First-principles data

Q: What does BLYP give for cubic BAs [F-43m]?
A: The hole mass (harmonic mean over directions) is 0.237 m_e.

Q: What does DFT-r2SCAN give for CaPt5 [P6/mmm] (remark: doubtful)?
A: The resistivity from phonons at 300 K (along c) is 13.15 μΩ cm.